{"compound": "YMgPdGa", "space_group": "F-43m", "method": "r2SCAN", "Y 4d partial density of states at the Fermi level per eV per Y atom": 0.85, "Pd 4d partial density of states at the Fermi level per eV per Pd atom": 0.32, "Ga 4s partial density of states at the Fermi level per eV per Ga atom": 0.023, "Ga 4p partial density of states at the Fermi level per eV per Ga atom": 0.56}
{"compound": "CaPd2O4", "space_group": "I41/a", "method": "r2SCAN", "density of states at the Fermi level [per eV per atom]": 0.52}
{"compound": "C15H17Cl2NO", "space_group": "Cc", "method": "r²SCAN+rVV10", "average Bader volume per C atom [Å^3]": 8.9, "average Bader volume per H atom [Å^3]": 6.5, "average Bader volume per O atom [Å^3]": 14.0, "average Bader volume per N atom [Å^3]": 10.9, "average Bader volume per Cl atom [Å^3]": 30.0}
{"compound": "Cs2AgErCl6", "space_group": "Fm-3m", "method": "r²SCAN+rVV10", "number of electrons in occupied 5p states per Cs atom": 6.0, "barycentre of the filled part of the Cs 5p band referenced to the valence band edge E_v [eV]": -6.93, "number of electrons in occupied 4d states per Ag atom": 9.9, "barycentre of the filled part of the Ag 4d band referenced to the valence band edge E_v [eV]": -1.49, "number of electrons in occupied 5d states per Er atom": 1.8, "number of electrons in occupied 3p states per Cl atom": 5.6}
{"compound": "PrMn4Al8", "space_group": "I4/mmm", "method": "r2SCAN", "remark": "With all its spins parallel, the crystal lies 4.7 meV per spin above this order in r2SCAN, which is far less than in the model. So its spins don't follow the model, and none of these values can be relied on", "average manganese spin moment with its induced spin polarisation included [μB]": 2.72}
{"compound": "Sc2GeP", "space_group": "R-3m", "method": "r2SCAN", "absorption cross section per particle volume (C_abs/V) for a small sphere immersed in water, 400 to 700 nm [μm²/μm³]": 16, "absorption cross section per particle volume (C_abs/V) for a small sphere immersed in water, 700 to 1350 nm [μm²/μm³]": 7.4}
{"compound": "Ca3MgZn8", "space_group": "R3m", "method": "r2SCAN", "magnesium electric field gradient (V_zz) [×10²¹ V/m²]": -0.12, "η_Q(Mg)": 0.00, "abs(C_Q) for Mg [MHz]": 0.573, "frequency of the uppermost Mg NQR line [MHz]": 0.172}
{"compound": "CaRh4P3", "space_group": "P4/mmm", "method": "r2SCAN", "CIELAB lightness L*": 78, "a*": -6, "b* value": 8, "C*": 10}
{"compound": "Ag2ZnSnTe2S2", "space_group": "Fmm2", "method": "HSE06", "computed smallest direct band-gap energy E_g,dir [eV]": 0.31, "computed band gap in the presence of spin-orbit coupling [eV]": 0.23, "computed minimum direct band gap with spin-orbit coupling [eV]": 0.30}
{"compound": "Nb2MnIr5", "space_group": "Amm2", "method": "r²SCAN with spin–orbit coupling", "local orbital moment on Mn for spin quantisation along the c axis [μB]": 0.087, "Mn orbital magnetic moment (spin quantization axis along a) [μB]": 0.053}
{"compound": "Ca5CuAg2", "space_group": "Pbam", "method": "r2SCAN", "unscreened plasma frequency [eV]": 3.14, "√⟨v_F²⟩ [×10⁵ m/s]": 4.29, "resistivity–mean free path product (ρλ) [×10⁻¹⁶ Ω m²]": 22.6, "smallest principal plasma frequency [eV]": 2.88, "largest principal plasma frequency [eV]": 3.44, "product of resistivity and electron mean free path along the most favourable axis [×10⁻¹⁶ Ω m²]": 18.8}
{"compound": "La3TiO6", "space_group": "Cmc21", "method": "r²SCAN+U", "depth of the other spin channel's band edge below the valence band maximum [eV]": 3.35, "CBM offset between the two spin channels [eV]": 0.13}
{"compound": "NiPS4", "space_group": "P-1", "method": "r²SCAN+rVV10", "phosphorus electric field gradient (V_zz) [×10²¹ V/m²]": -1.31, "η_Q(P)": 0.40}
{"compound": "Ra4NiRe2O12", "space_group": "R-3m", "method": "HSE06", "computed smallest direct band-gap energy E_g,dir [eV]": 3.39, "computed band gap in the presence of spin-orbit coupling [eV]": 3.31}
{"compound": "Na4CaP6O18", "space_group": "C2/c", "method": "HSE06", "computed bandgap energy [eV]": 7.4}
{"compound": "CeCuAsH", "space_group": "P-3m1", "method": "r2SCAN", "ε′(633 nm)": 16, "optical dielectric constant (imaginary part, 633 nm)": 17}